Computed values

According to r²SCAN, the (010) surface of NaHgSe in C2/m (5.4 Å film) has a conduction band minimum below the vacuum level of 2.8 eV.
At the HISS+SOC level, LiBaGaP<sub>2</sub> in C2/m shows a conduction-band effective mass of 0.34 m0.
According to r²SCAN, a neutral Mo-on-Ta antisite (site 3 of 4) in Ta5MoN6 in P-6 (36-atom cell) has a mean radial displacement of the defect's first coordination shell (positive outward) of 0.005 Å and a maximum atomic displacement in the host lattice of 0.030 Å.
According to DFT-LDA, a neutral Ga vacancy in Sc3GaN4 in C2/m (32-atom cell) (remark: doubtful) has a total spin magnetic moment of the cell of 0.000 μ_B and a highest spin moment of any atom of 0.000 μ_B.
At the r²SCAN level, Ca<sub>10</sub>InHg<sub>5</sub> in Cmme (pair in the far arrangement) shows a N(E) within ~0.4 eV of E<sub>F</sub> of 0.834 states/eV per atom and a pair interaction energy (negative = attractive) of -0.013 eV.
At the TPSS level, Hf4Pt2NiPdGe4 in Cm (remark: doubtful: it includes the strain energy of another functional's geometry) shows a formation enthalpy of -0.8 eV per atom.
According to GGA-PBEsol, the V<sub>O</sub><sup>0</sup> defect (site 7 of 8) in NiTeO<sub>2</sub> in P1 (simulation box of 32 atoms) has a highest spin moment of any atom of 1.107 μ_B.
According to MACE-MPA-0 (machine-learned potential), Li2Mg4Ni2Ag in Cm has a Mg<sub>6</sub>Ni<sub>2</sub>Ag–Li<sub>6</sub>Ni<sub>2</sub>Ag mixing energy (P-3m1 endmembers as reference) of -25.89 meV/atom.